Computed values

With PBEsol on HSE06 geometries, we obtain for a complex of N-site S and N-site C in c-BN (charge +1, spin 1/2, about Cs symmetry, nucleus: B with 2 N at 1.52 Å, 1 C at 1.57 Å and 1 S at 1.81 Å, 1.57 Å from the atom with the most spin) a ¹¹B isotropic HFCC of 13.0 MHz, a b(¹¹B) (A∥ = a + 2b) of 4.11 MHz, a ¹¹B nuclear quadrupole coupling eQV_zz/h of 1.78 MHz and a spin density integrated over the atom's Voronoi cell of 0.037 electrons.